Formula, Space group, Functional, Electronic DOS in a window of about ±0.2 eV centered on the Fermi energy [states/eV per atom]
monoclinic ReWS₂Se₂, Cm, HSE06, 0.310